Calculated properties

a mean-field microkinetic model on rev-vdW-DF2 (worse than guessing on published processes) run on NiAl ALD (thermal, substrate: Al-terminated NiAl(100), pulse 1: Ni(N,N'-dimethylacetamidinate)2, pulse 2: Al(C₂H₅)₃), doses: 10 Pa for 2 s then 100 Pa for 10 s, with 5 s purges, Me-amd: N,N'-dimethylacetamidinate (remark: this model missed its lab check; growth from the precursor alone may be false; the precursor already loosens a ligand as it lands; the model has no sink for the precursor's carbon, so any that stays limits growth; no growth of NiAl, with solid C favoured; that may be false, as this functional puts deposition too far uphill; the co-reactant alone keeps depositing its own metal; not yet steady; a gap in growth may be false, as a full layer can jam in the model) finished: net Al growth per cycle (300 °C) = 0.22 atoms/nm², net Ni growth per cycle (300 °C) = 0.15 atoms/nm²